Compound; System; Theory; Remark; Intrinsic-atomic-orbital (IAO) charge of Si (ground state) [e]
SiO₂/Si(001); "Si atom (bonded to 3 Si at 2.33 to 2.38 Å and 1 Al at 2.41 Å; bonded to the added Al; 1.9 Å into the Si from the interface) at a Si dangling bond (backed by three Si, a model of the Pb1 centre) with Al in place of the Si (charge 0; 0.8 Å into the Si from the interface) in a stack"; HSE06; one small model of the interface; -0.17
layer of (001)-oriented m-HfO₂ with an amorphous SiO₂ underlayer; "Si atom (bonded to 3 O at 1.62 to 1.71 Å and 1 Si at 2.36 Å; 1.4 Å from the defect's centre; 1.5 Å into the amorphous SiO2 from the interface) at an O vacancy (charge 0; 2.0 Å into the amorphous SiO2 from the interface) in a stack"; HSE06; one small model of the interface; 1.33